DFT results

According to BEEF-vdW, Sn₃GeSi₉C (space group #8) (remark: doubtful: it includes the strain energy of another functional's geometry) has a mixing enthalpy with respect to Cm Ge₄Si₉C and Cm Sn₄Si₉C of 5.794 meV per atom.